First-principles data

According to DFT-PBE, the (10-10) surface plane of hexagonal LaRhPb in P-62m has a surface energy σ of 0.88 J m-2.

According to DFT-r2SCAN, NaAlTi2O6 in R-3 has a cell volume per atom of 10.6 Å³/atom.

At the vdW-DF3-opt2 level, trigonal AsTeI in P3m1 shows a magnetic moment per atom of 0.00 μ_B/atom.

At the DFT-r2SCAN level, W in Im-3m shows a G-modulus of 162 GPa and a tensile modulus of 417 GPa. When it is measured, the shear modulus is 150 GPa (soft) and the Young's modulus is 410 GPa (wire).

According to DFT-r2SCAN, orthorhombic CaCuAl2 in Cmcm has a magnetic moment per atom of 0.00 μ_B/atom.

According to the learned potential PET-MAD (on structures that it relaxed and DFT didn't), monoclinic Cu4Hg2Cd5S9 in C2 (ion: Cu, by: vacancy) has a vacancy-mediated Cu migration barrier (MLIP) of 0.19 eV.

At the the study of a defect (r²SCAN+rVV10, against HSE06's band edges) level, an In atom occupying a Cd lattice site in rhombohedral Tl2Cd3Cl8 in R-3m shows a defect formation energy E_f (EF at midgap, most favorable chemical potentials) of 0.08 eV.

According to r²SCAN+rVV10, the (10-17) surface plane of rhombohedral HgSnCl6 in R-3 has a surface energy σ of 0.32 J m-2.